Calculated properties

We ran transition-state theory on PBEsol with r2SCAN+rVV10's prefactor on a single Ag adatom on bare GaN(10-10) (remark: the same calculation in r2SCAN+rVV10 missed its lab check on barriers) and found that its rate per path of hopping in the easiest direction (25 °C) is 8.2e+06 s⁻¹, its rate per path of hopping in the easiest direction (100 °C) is 1e+08 s⁻¹, its rate per path of hopping in the easiest direction (250 °C) is 1.8e+09 s⁻¹ and its rate per path of hopping in the easiest direction (400 °C) is 9e+09 s⁻¹.
When an O atom (bonded to 1 In, 1 Ga and 2 Zn; 3.42 Å from the defect) at an O vacancy (charge +2; the missing O was bonded to 2 In and 2 Ga; nearest metals Ga at 2.3 Å, In at 2.3 Å, Ga at 2.6 Å, In at 2.6 Å and In at 3.4 Å) in amorphous mixed oxide of indium, gallium and zinc in the atomic proportions 4:2:3 is calculated with r2SCAN (remark: not checked against measurements; a learned potential made the glass; without the cell's charged background, about 0.2 eV higher per unit of positive charge; with the core hole its sign may differ), the initial-state O 1s binding-energy shift (relative to its element's mean in the defect-free film) is 0.95 eV and the initial-state O 1s binding-energy shift (relative to the same atom without the defect) is 0.06 eV.
We ran PBEsol on Ge on the Ta site (Ge_Ta) in WC-type tantalum nitride (remark: a doubtful electronic state; not checked against measurements) and found that its lowest principal value of the elastic dipole (positive if it expands the crystal) is -0.5 eV, its middle principal value of the elastic dipole (positive if it expands the crystal) is -0.5 eV and its highest principal value of the elastic dipole (positive if it expands the crystal) is 8.5 eV.
We ran RPBE on rescaled PBEsol geometries on the open step edge parallel to [11̄00] between (0001) terraces of hexagonal ruthenium in #194 (unreconstructed monatomic steps, vicinal (1 1 2̄ 14) surface, terrace width 9.4 Å, averaged over the two alternating steps) (remark: such dipoles came out smaller than the few measured ones) and found that its step dipole moment per period (positive if it lowers the work function) is 0.368 D.
We ran r2SCAN+rVV10 on acetone adsorbed on Si(100)-(2×1), with one H on each dimer atom (associative (non-dissociative) adsorption at 0.85 nm⁻²) (remark: at best metastable, as a reacted form is lower in r2SCAN+rVV10) and found that its net Bader charge on the adsorbate is -0.02 e and its vacuum level shift on adsorption is -0.79 eV.
When the etch step *In + *OH + HF(g) + NH3(g) → *In-F + H2O(g) + NH3(g) (HF turning OH into H2O, with NH3 as the proton's relay, with its F going to In) on OH-terminated a-InGaZnO₄, 6.9 OH/nm² (1.16 nm² surface cell) is calculated with rev-vdW-DF2//r2SCAN+rVV10 (remark: not checked against measurements; a better way to the gas may need less; one patch of a glass that a learned potential made; other bonds change too; the surface is metastable, as it has a lower form), the desorption energy of both gaseous products is 1.40 eV.
We ran RPBE//r2SCAN+rVV10 on the ligand transfer O* + CCl4 → O-CCl3* + Cl*, which hands Cl to a top Sn atom (originally bonded to 5 O) on clean (110) facet of rutile-structured SnO₂ (1.29 nm² surface cell) (remark: not checked against measurements; sensitive to the slab's thickness) and found that its adsorption energy before reaction (negative if bound) is 0.36 eV and its reaction energy (from the separated reactants to the product, at the best site found) is -1.00 eV.
We ran rev-vdW-DF2 on Mo in place of one Si atom 0.5 Å below the Si-terminated tetragonal MoSi2(112) surface (remark: metastable, as a structure with a displaced host atom lies lower) and found that its height of Mo above the clean surface's top atoms is 0.03 Å, its displacement of Mo from the lattice site is 0.57 Å, its distance from Mo to the nearest Si is 2.45 Å, its distance from Mo to the nearest Mo is 2.63 Å, its Bader charge of Mo is 0.17 e and its largest displacement of a host atom is 0.54 Å.